Q: What does RPBE//rev-vdW-DF2 give for F loss from MoF6* to give MoF5* and F* on the Si-terminated (112) facet of tetragonal-phase MoSi2 already carrying 4.8 I adatoms per nm² (supercell area of 1.24 nm²) (remark: the surface itself rearranges; the layer rearranges into a higher form than its reference, and a lower one may exist; a ligand has nearly left the adsorbed molecule; the reactant is unbound in this method, so this means little)?
A: The activation energy from the adsorbed reactant is 0.03 eV.

Task: estimate the TASK result for interstitial C near the nitrided SiO2/4H-SiC(11-20) interface (located 0.1 Å from interface 2 within a-SiO2, at q = +2 bonded to 1 H + 1 N + 1 Si, at q = -2 bonded to 1 O + 2 Si) (remark: one site in one model; the defect moves or rebonds away from this site; the same calculation in HSE06 missed its lab check).
Answer: disproportionation energy U_eff for 2 D^q → D^(q+1) + D^(q−1), q = +1 -0.09 eV

Task: estimate the r²SCAN+rVV10 result for a top Al atom (originally bonded to 6 F) carrying 1 CH3CN on six-coordinate site of α-AlF3(01-12) (1.92 nm² supercell) (remark: a state may be metastable).
Answer: q_Bader(Al) 2.65 e, summed ligand Bader charge 0.05 e, outward shift of the Al atom -0.12 Å, shortest bond distance from the Al atom to the surface 1.77 Å and number of surface bonds retained by the Al atom 5

Q: What does r²SCAN+rVV10 on rev-vdW-DF2 geometries give for an ordered monolayer of the phosphonic acid C18H39O3P (R-PO(OH)2 → RPO3H* + H*, R = octadecyl, H* on a surface anion) on clean monoclinic ZrO2(001) (packing density 3.73 molecules/nm², 1 per supercell) (remark: not checked against measurements; the surface may rebuild to a lower form; includes a rearrangement of the surface)?
A: The reaction energy per molecule relative to the uncoated surface and gas-phase molecules (negative = favorable) is -5.04 eV.

Task: estimate the HSE06 result for Be on C's site next to Sn on C's site in C (Fd-3m) (charge -1, spin 1/2, about C3v symmetry, nucleus: Sn with 6 C at 1.93 to 2.46 Å and 1 Be at 1.96 Å, part of the defect, 1.96 Å from the atom with the most spin).
Answer: site spin magnetisation (Voronoi-cell integration) 0.210 electrons, s-orbital spin population in the atom's PAW sphere 0.130 electrons, atomic p spin population ρ_p (PAW sphere) 0.203 electrons and f-orbital spin population in the atom's PAW sphere 0.002 electrons

Q: What does r²SCAN+rVV10 give for the reaction Si-Si + H2S → Si-SH + H-Si of one molecule with one Si-Si bond in hydrogenated amorphous silicon, with 10% H (modelled as H12Si108) (at one 2.41 Å bond picked as typical, with the attacked Si bonded to 4 Si, and the leaving Si to 4 Si at angles of 90°, 107° and 118° to the bond, with the molecule beside it, before it reacts) (remark: a learned potential made the glass)?
A: The distance between the attacked and leaving Si atoms is 2.42 Å, the distance of the molecule's sulfur atom from the attacked silicon atom is 3.76 Å, the S(molecule)–H(transferred) distance is 1.37 Å and the distance of the transferred hydrogen atom from the leaving silicon atom is 4.36 Å.

Q: What does PBEsol on rescaled r²SCAN geometries give for a free-standing 1.19 nm diameter [110] nanowire of Al2Sc (Fd-3m) (33 atoms per repeat, as Al22Sc11, 300 K, current along the wire) (remark: not checked against measurements)?
A: The ballistic conductance is 4.84 G₀, the area-specific ballistic conductance G_bal/A is 0.340 ×10¹⁵ S/m², the bulk-normalized ballistic conductance per area is 0.624, the conductivity normalised by its bulk value at the same constant τ is 0.289 and the majority-spin ballistic conductance fraction G_maj/(G_maj + G_min) is 60 %.

Q: What does DD-RSH-CAM give for Bi on Te's site in ZnTe (F-43m) (remark: this method missed its lab check on levels)?
A: The spectral width of the emission at T = 300 K (e⁻ capture, initial q = 0) is 0.31 eV.

Task: estimate the optB88-vdW//rev-vdW-DF2 result for SiCl4 coadsorbed with a pre-existing Cp adlayer (1.9 per nm²) on Co/Si-terminated CoSi(100) (supercell area of 1.56 nm²) (remark: the same calculation in rev-vdW-DF2 missed its lab check on clean surfaces).
Answer: adsorption energy E_ads (negative = bound) -0.83 eV

Task: estimate the PBEsol on HSE06 geometries result for nickel at the magnesium position in MgO (magnesium oxide) (Fm-3m, no. 225) (charge -1, spin 1/2, about D2h symmetry) (remark: not a gapped ground state in this method).
Answer: total net spin on magnesium atoms -0.02 electrons, total net spin on nickel atoms 0.92 electrons and total net spin on oxygen atoms 0.10 electrons

Q: What does HSE06 give for a C dangling bond (backed by three Si) with added OH near the interface of Al2O3 on 4H-SiC(0001) (1.1 Å from the Al2O3/4H-SiC(000-1) C-face interface (interface 2), on the 4H-SiC side) (remark: one site in one model; the site was built around H, so may be tight; a lower structure may be missing; the passivant also bonds to other atoms; the passivant doesn't stay bonded at the defect; the defect moves or rebonds away from this site; its depth differs with its charge; not checked against measurements)?
A: The E_bind (>0 = bound) relative to free OH•, charge +1 before and after is 2.97 eV and the binding energy (positive if bound) relative to a free OH radical (Fermi level at the VBM of 4H-SiC) is 2.85 eV.

Task: estimate the r²SCAN ΔSCF on r²SCAN+rVV10 geometries result for a Cl atom (bonded to Mo, and to Ir of the surface; Cl-Mo 2.54 Å, Cl-surface Ir 2.41 Å) of intact adsorbed MoOCl4 on Ir(111) with one fcc-bound O atom per four top-layer Ir atoms (2×2 periodicity) (surface coverage 0.98 nm⁻²) (remark: not checked against measurements; at best metastable, as a reacted form is lower).
Answer: Cl 2p3/2 binding energy shift relative to Cl bonded to Mo in gas-phase MoOCl4 (work function of the adsorbate-free surface added) -1.99 eV, Cl 2p3/2 BE shift, initial-state part (adsorbate-free surface WF added, reference: Cl bonded to Mo in gas-phase MoOCl4) 0.65 eV and Cl 2p3/2 BE shift due to final-state effects, referenced to Cl bound to Mo in MoOCl4 vapor (WF of the adsorbate-free surface added to the BE) -2.64 eV

Task: estimate the ωB97M-V//ωB97X-D3(BJ) (ωB97X-V for some structures) result for the gas-phase protolysis Ru(acac)2(CO)2 + HCl → Ru(acac)Cl(CO)2 + Hacac (Hacac: acetylacetone (enol), acac: acetylacetonate) (remark: this method missed its lab check on activation energies; the saddle lies below the separated products).
Answer: ΔH‡(298 K) relative to separated reactants on the singlet surface 67.2 kJ mol⁻¹

Task: estimate the r²SCAN+rVV10 result for one Sr atom on free-standing monolayer 1H-WS2 with two neighbouring S vacancies in the upper face (where it lands from below).
Answer: q_Bader(Sr) 1.51 e, Hirshfeld spin population of Sr, N↑ − N↓ 0.00 μB, total spin magnetic moment 0.0 μB, nearest-neighbour Sr–S distance 3.05 Å and nearest-neighbour Sr–W distance 3.29 Å

Task: estimate the rev-vdW-DF2//r²SCAN+rVV10 result for the ligand transfer F* + AlH(CH3)2 → H* + AlF(CH3)2, which hands H to a top Li atom (originally bonded to 5 F) on LiF(100) surface (1.18 nm² supercell) (remark: not checked against measurements).
Answer: adsorption energy E_ads prior to reaction, with negative values for exothermic adsorption -1.10 eV

Task: estimate the LAK on r²SCAN geometries result for an H atom (neighbours In at 1.86 Å (which has 5 O), Ga at 2.04 Å (4 O), In at 2.11 Å (6 O); nearest O at 2.35 and 2.38 Å) at an O vacancy with one H 2.8 Å away (charge -1; as H on metal; the missing O was bonded to 3 In; the metals nearest to the vacant site are In at 1.6 Å, In at 1.8 Å, In at 2.3 Å, In at 3.2 Å and Ga at 3.6 Å) in amorphous InGaZnO_x (In/Ga/Zn molar ratio 3/1/1) (remark: such values missed their lab check, which had only other elements; a learned potential made the glass; it may ionize in a larger cell; metals trap two of the electrons, and in HSE06 such forms are almost never as stable as charge +1; the sign means little, as η is near 1).
Answer: ²H quadrupole coupling constant C_Q 0.028 MHz and electric field gradient asymmetry parameter 0.99